Simulation summary

Formula & Method & Remark & Formation energy when neutral (from solid In and bcc W) [eV] \\
\hline
free-standing 2H-WS$_2$ monolayer with In at the W site & HSE & not checked against measurements & 5.57 \\